Computed values

r2SCAN+rVV10 shifted to the HSE06 gap gives monoclinic InTl3Rb2Cl6 in C2/m a zero-frequency electronic refractive index of 1.93, a high-frequency dielectric constant ε∞ of 3.72, a n(589 nm) of 2.01, a birefringence in the long-wavelength limit of 0.002, a birefringence at 589 nm of 0.006 and an Abbe's number of 15.
r2SCAN+rVV10 shifted to the HSE06 gap gives monoclinic Y2HoCs3S6 in C2/m a zero-frequency electronic refractive index of 2.17, a high-frequency dielectric constant ε∞ of 4.70, a n(589 nm) of 2.26, a birefringence in the long-wavelength limit of 0.049, a birefringence at 589 nm of 0.062 and an Abbe's number of 16.
r2SCAN shifted to the HSE06 gap gives rhombohedral Zr4AmGd3O14 in R-3m a zero-frequency electronic refractive index of 1.97, a high-frequency dielectric constant ε∞ of 3.88, a n(589 nm) of 2.00, a birefringence in the long-wavelength limit of 0.003, a birefringence at 589 nm of 0.002 and an Abbe's number of 51.
r2SCAN shifted to the HSE06 gap gives monoclinic AgLiF2 in C2/m a zero-frequency electronic refractive index of 1.79, a high-frequency dielectric constant ε∞ of 3.21, a n(589 nm) of 1.83, a birefringence in the long-wavelength limit of 0.107, a birefringence at 589 nm of 0.123 and an Abbe's number of 29.
r2SCAN shifted to the HSE06 gap predicts that orthorhombic GaLa3OS5 in Pnma has a zero-frequency electronic refractive index of 2.49, a high-frequency dielectric constant ε∞ of 6.22, a n(589 nm) of 2.65, a birefringence in the long-wavelength limit of 0.034, a birefringence at 589 nm of 0.029 and a direct-transition absorption onset at α = 1 × 10⁴ cm⁻¹ of 2.64 eV.
r2SCAN shifted to the HSE06 gap predicts that HP-KB3O5 in C2/c has a zero-frequency electronic refractive index of 1.58, a high-frequency dielectric constant ε∞ of 2.51, a n(589 nm) of 1.59, a birefringence in the long-wavelength limit of 0.066, a birefringence at 589 nm of 0.067 and an Abbe's number of 94.
r2SCAN shifted to the HSE06 gap gives hexagonal C3S in P63mc a zero-frequency electronic refractive index of 1.71, a high-frequency dielectric constant ε∞ of 2.93, a n(589 nm) of 1.73, a birefringence in the long-wavelength limit of 0.003, a birefringence at 589 nm of 0.003 and an Abbe's number of 52. As measured, Ca3SiO5 (alite) has a refractive index of 1.718 (at 589 nm). As measured, Ca3SiO5 (phase not stated) has a size of the birefringence of 0.009.
r2SCAN+rVV10 shifted to the HSE06 gap predicts that monoclinic AlInSe2 in C2/c has a zero-frequency electronic refractive index of 3.01, a high-frequency dielectric constant ε∞ of 9.05, a n(589 nm) of 3.13, a birefringence in the long-wavelength limit of 0.589, a birefringence at 589 nm of 0.101 and a direct-transition absorption onset at α = 1 × 10⁴ cm⁻¹ of 1.40 eV.
r2SCAN shifted to the HSE06 gap predicts that cubic strontium hexafluorogermanate in Fm-3m has a zero-frequency electronic refractive index of 1.33, a high-frequency dielectric constant ε∞ of 1.78, a n(589 nm) of 1.34, an Abbe's number of 110, a direct-transition absorption onset at α = 1 × 10⁴ cm⁻¹ of 9.42 eV and a calculated absorption edge offset above Eg of 0.72 eV.
r2SCAN shifted to the HSE06 gap gives BaEuInNbO6 in F-43m a zero-frequency electronic refractive index of 2.07, a high-frequency dielectric constant ε∞ of 4.28, a n(589 nm) of 2.15, an Abbe's number of 11, a direct-transition absorption onset at α = 1 × 10⁴ cm⁻¹ of 2.87 eV and a calculated absorption edge offset above Eg of 0.03 eV.
r2SCAN shifted to the HSE06 gap predicts that orthorhombic K3Al2As3O12 in Pna21 has a zero-frequency electronic refractive index of 1.55, a high-frequency dielectric constant ε∞ of 2.40, a n(589 nm) of 1.56, a birefringence in the long-wavelength limit of 0.007, a birefringence at 589 nm of 0.008 and an Abbe's number of 59.
r2SCAN+rVV10 shifted to the HSE06 gap gives triclinic C16H20N2O2 in P1 a zero-frequency electronic refractive index of 1.69, a high-frequency dielectric constant ε∞ of 2.87, a n(589 nm) of 1.72, a birefringence in the long-wavelength limit of 0.169, a birefringence at 589 nm of 0.184 and an Abbe's number of 37.
r2SCAN+rVV10 shifted to the HSE06 gap predicts that monoclinic C13H13BrO3 in Cc has a zero-frequency electronic refractive index of 1.74, a high-frequency dielectric constant ε∞ of 3.02, a n(589 nm) of 1.77, a birefringence in the long-wavelength limit of 0.071, a birefringence at 589 nm of 0.078 and an Abbe's number of 31.
r2SCAN+rVV10 shifted to the HSE06 gap predicts that laurionite-type barium hydroxide iodide has a zero-frequency electronic refractive index of 1.87, a high-frequency dielectric constant ε∞ of 3.51, a n(589 nm) of 1.92, a birefringence in the long-wavelength limit of 0.037, a birefringence at 589 nm of 0.042 and an Abbe's number of 30.
r2SCAN shifted to the HSE06 gap predicts that cubic Rh5CoS8 in F-43m has a zero-frequency electronic refractive index of 5.19, a high-frequency dielectric constant ε∞ of 27.0, a n(589 nm) of 1.85, a direct-transition absorption onset at α = 1 × 10⁴ cm⁻¹ of 1.08 eV, a calculated absorption edge offset above Eg of 0.29 eV and a direct-transition absorption onset at α = 10 × 10⁴ cm⁻¹ of 1.15 eV.
r2SCAN shifted to the HSE06 gap predicts that orthorhombic PtHgMgO4 in Imma has a zero-frequency electronic refractive index of 2.32, a high-frequency dielectric constant ε∞ of 5.38, a n(589 nm) of 2.44, a birefringence in the long-wavelength limit of 0.259, a birefringence at 589 nm of 0.296 and a direct-transition absorption onset at α = 1 × 10⁴ cm⁻¹ of 3.12 eV.
r2SCAN+rVV10 shifted to the HSE06 gap gives KHgF in P4/nmm a zero-frequency electronic refractive index of 2.53, a high-frequency dielectric constant ε∞ of 6.39, a n(589 nm) of 3.09, a birefringence in the long-wavelength limit of 0.592, a birefringence at 589 nm of 1.176 and a direct-transition absorption onset at α = 1 × 10⁴ cm⁻¹ of 1.84 eV.
r2SCAN+rVV10 shifted to the HSE06 gap predicts that monoclinic HfLa2Cs2S6 in C2/m has a zero-frequency electronic refractive index of 2.17, a high-frequency dielectric constant ε∞ of 4.73, a n(589 nm) of 2.29, a birefringence in the long-wavelength limit of 0.130, a birefringence at 589 nm of 0.170 and an Abbe's number of 13.
r2SCAN+rVV10 shifted to the HSE06 gap gives monoclinic C10H13N5O4 in P21 a zero-frequency electronic refractive index of 1.69, a high-frequency dielectric constant ε∞ of 2.86, a n(589 nm) of 1.72, a birefringence in the long-wavelength limit of 0.207, a birefringence at 589 nm of 0.236 and an Abbe's number of 30.
r2SCAN+rVV10 shifted to the HSE06 gap predicts that monoclinic Pb2CN2Br2 in C2/m has a zero-frequency electronic refractive index of 2.32, a high-frequency dielectric constant ε∞ of 5.39, a n(589 nm) of 2.45, a birefringence in the long-wavelength limit of 0.467, a birefringence at 589 nm of 0.549 and an Abbe's number of 14.
r2SCAN+rVV10 shifted to the HSE06 gap predicts that trigonal RhCaNaCl6 in P-31c has a zero-frequency electronic refractive index of 1.87, a high-frequency dielectric constant ε∞ of 3.48, a n(589 nm) of 1.92, a birefringence in the long-wavelength limit of 0.004, a birefringence at 589 nm of 0.001 and an Abbe's number of 20.
r2SCAN+rVV10 shifted to the HSE06 gap gives trigonal ScPbNaCl6 in P-31c a zero-frequency electronic refractive index of 1.85, a high-frequency dielectric constant ε∞ of 3.42, a n(589 nm) of 1.90, a birefringence in the long-wavelength limit of 0.068, a birefringence at 589 nm of 0.077 and an Abbe's number of 27.
r2SCAN shifted to the HSE06 gap predicts that SbPO4 in Cmcm has a zero-frequency electronic refractive index of 1.90, a high-frequency dielectric constant ε∞ of 3.60, a n(589 nm) of 1.94, a birefringence in the long-wavelength limit of 0.073, a birefringence at 589 nm of 0.088 and an Abbe's number of 30.
r2SCAN+rVV10 shifted to the HSE06 gap gives monoclinic MgCeK2S4 in P2/m a zero-frequency electronic refractive index of 2.21, a high-frequency dielectric constant ε∞ of 4.89, a n(589 nm) of 2.39, a birefringence in the long-wavelength limit of 0.220, a birefringence at 589 nm of 0.327 and a direct-transition absorption onset at α = 1 × 10⁴ cm⁻¹ of 2.67 eV.